Computed values

Within rev-vdW-DF2, Al(C2H5)I2 adsorbed on the Al-terminated Al3Ta(110) surface is found to have a ZPE change on adsorption of 0 eV, a net Bader charge of the adsorbate of -0.83 e, a ΔΦ upon adsorption (1 adsorbate per 1.4 nm²) of 0.31 eV and an ω_max of the adsorbate (harmonic) of 2968 cm-1.
Within HSE, polar o-Hf0.5Zr0.5O2 with 12.5% of the cations replaced by Cr and 3.12% of the O sites left vacant as compensation (fully relaxed Hf14Zr14Cr4O62 supercell, one special quasi-random structure) (remark: not checked against measurements) is found to have a unit-cell parameter a of 5.250 Å, a unit-cell dimension along the b axis of 5.022 Å and a unit-cell parameter c of 5.056 Å.
BaIrIn2 (space group Cmcm) (r2SCAN structure, axes a < c < b) was studied in PBEsol + Boltzmann transport with a constant mean free path (remark: the same calculation in r2SCAN missed its lab check; so anisotropic that a polycrystal's value can lie far from the mean), where its apparent carrier concentration from the magnitude of the mean Hall coefficient at 295 K equals 5.01 ×10²² cm⁻³ and its Hall mobility per nanometre of carrier mean free path (T = 295 K) equals 0.617 cm²/(V s).
the gas-phase reaction Ti(OtBu)4 + NH3 → Ti(NH2)(OtBu)3 + tBuOH was studied in transition-state theory on ωB97M(2)//PBE0-D3(BJ) (remark: not checked against measurements; the saddle lies below the separated products; the barrier from the reactants' complex may be much higher), where its log10 of the rate per molecule in s⁻¹ at a co-reactant partial pressure of 100 Pa and 200 °C equals -6.6, its log10 of the rate per molecule in s⁻¹ at a co-reactant partial pressure of 100 Pa and 300 °C equals -5.1 and its log10 of the rate per molecule in s⁻¹ at a co-reactant partial pressure of 100 Pa and 400 °C equals -4.1.
Within detailed balance with unit sticking on r²SCAN+rVV10//rev-vdW-DF2, surface-bound CH3F on (10-11)-oriented hexagonal MoSi2 with silicon termination (remark: the same calculation in rev-vdW-DF2 missed its lab check on binding energies) is found to have a log10 k_des (s⁻¹) at 200 °C of 11.8, a log10 k_des (s⁻¹) at 300 °C of 12.1 and a log10 k_des (s⁻¹) at 400 °C of 12.2.
an individual ruthenium atom adsorbed on the (0001) surface of cobalt under an equibiaxial compressive strain of 3% was studied in RPBE (remark: not checked against measurements), where its Ed (hopping, easiest direction) equals 0.099 eV.
Pca2_1 HfO2:Zr (75% of cation sites) with the dopants placed in successive adjacent cation planes perpendicular to the polar phase's c axis (mechanically free Zr24Hf8O64 cell, single-domain switching, spacer layers turning polar and polar layers nonpolar) was studied in HSE06 on r²SCAN+rVV10 geometries (remark: another path to the same state is lower), where its calculated Eg (at the transition state) equals 6.27 eV.
The reaction Mg(C5H5)2(g) + H* → MgC5H5* + C5H6(g) (exchange with a surface group; the molecule's C atom bonds to the surface group's H atom, and the rest of the molecule stays on the surface) at a surface In atom on H-precovered InN(0001) (H on 3 of every 4 surface atoms, 1.30 nm² slab cell) was studied in transition-state theory on rev-vdW-DF2//r²SCAN+rVV10 (remark: not checked against measurements), where its log k (base 10, s⁻¹) relative to an intermediate as the starting state, T = 400 °C equals 5.5, its log k (base 10, s⁻¹) relative to an intermediate as the starting state, T = 550 °C equals 6.9 and its log k (base 10, s⁻¹) relative to an intermediate as the starting state, T = 700 °C equals 8.0.
Within r²SCAN+rVV10, B3 (zinc blende) Al0.75Sc0.25N substitutionally doped with 8.33 cation% Hf and 8.33 anion% C (fully relaxed Al32Sc12Hf4C4N44 supercell, one special quasi-random structure) is found to have an ECN(N) of 3.9, an average bond length of N of 1.957 Å, an ECN(C) of 3.9 and an average bond length of C of 2.012 Å.
Within r²SCAN+rVV10//rev-vdW-DF2, dissociation of adsorbed N2 into 2 adsorbed N atoms on Mo(110) at a B precoverage of 23.2 nm⁻² (in-plane cell area 1.12 nm²) (remark: the same calculation in rev-vdW-DF2 missed its lab check on clean surfaces' barriers) is found to have an activation energy from the adsorbed reactant of 0.22 eV, a reverse barrier height, Eb,rev, from products at infinite separation on the surface of 2.58 eV, an Ea,app (from the gas-phase reactant) of -0.10 eV and a difference in gas-referenced transition-state energy between the covered and clean surfaces (covered − clean) of 1.01 eV.
Within LAK ΔSCF on r²SCAN geometries, an In atom (neighbours O at 2.10, 2.14, 2.21, 2.27, 2.33 and 2.45 Å; nearest metal In at 3.15 Å) in amorphous phase of InGaZnO4 (270 K/ps quench) (pristine, quenched model 6) (remark: not checked against measurements; a learned potential made the glass) is found to have an In 3d core-level shift (CLS) from the mean In binding energy in the pristine film of 0.27 eV.
Within r²SCAN+rVV10, Pd/h-BN free-standing monolayer with a pentagon-heptagon grain boundary, tilt angle 21.8°, homoelemental N-N bonds (one Pd atom) (at the site where it settles coming from above) is found to have a net Bader charge of Pd of 0.06 e, a Hirshfeld magnetic moment of Pd of 0.00 μ_B, a total spin magnetic moment of 0 μ_B, a nearest-neighbour Pd–N distance of 2.11 Å and a nearest-neighbour Pd–B distance of 2.38 Å.